Compound  Symmetry  Theory  Result
InS  C2/m  r2SCAN+rVV10  hole effective mass at 18° from the c axis 0.27 m0; hole effective mass along b 0.39 m0; valence-band hole effective mass at an angle of 18° to the reciprocal axis a* 0.91 m0
C₅H₅BClNO₂  P2₁/c  r2SCAN+rVV10  hole effective mass along b 9.4 m0; hole effective mass at 18 degrees from the crystallographic a direction 16 m0
Rb2AgBiCl6  I4/m  r2SCAN+rVV10  ab-plane hole mass 0.43 m0; m*h,∥c 2.3 m0
Tl₅CmS₄  C2/m  r2SCAN+rVV10  hole effective mass at 14° from the normal to the ab plane 0.30 m0; hole effective mass along b 0.36 m0; hole effective mass at 14 degrees from the crystallographic a direction 1.4 m0
NaPbSI  R3m  r2SCAN+rVV10  ab-plane hole mass 1.2 m0; m*h,∥c 1.1 m0
AsBiCa₂Rb₂  P4mm  r2SCAN+rVV10  ab-plane hole mass 1.7 m0
LiPaS₄Sn  Imma  r2SCAN+rVV10  m*h,∥c 0.56 m0; hole effective mass along the a axis 1.1 m0; hole effective mass along b 2.4 m0
C₁₇H₁₈O  P-1  r2SCAN+rVV10  valence-band hole effective mass at an angle of 20° to the reciprocal axis a* 9.2 m0; hole eff. mass (15° from [11−1]) 14 m0; hole eff. mass (11° from [011]) 27 m0
RbYS2  R-3m  r2SCAN+rVV10  ab-plane hole mass 0.64 m0; m*h,∥c 4.4 m0
CdO₁₀Pb₆Te  C222₁  r²SCAN  m*h,∥c 3.1 m0; hole effective mass along the a axis 4.1 m0; hole effective mass along b 6.1 m0
KMnO₄Rb₂  Imm2  r2SCAN+U  hole effective mass along the a axis 2.6 m0; hole effective mass along b 4.9 m0; m*h,∥c 7.6 m0
C₃H₅LiO₄  P2₁/c  r2SCAN+rVV10  hole eff. mass (25° from [101]) 1.7 m0; hole effective mass along b 13 m0
Rb3(CO3)F  R-3c  r²SCAN  ab-plane hole mass 8.8 m0; m*h,∥c 28 m0
Mn(SO₄)(OH)·2H₂O  P2₁/c  r2SCAN+U+rVV10  hole effective mass along b 3.8 m0; hole effective mass at 4 degrees from the crystallographic a direction 12 m0
FO₁₂Se₄Y₃  P6₃  r²SCAN  m*h,∥c 7.5 m0
CKO₃Tl  C2/c  r²SCAN  hole effective mass along b 3.6 m0; hole effective mass at 5 degrees from the crystallographic a direction 6.7 m0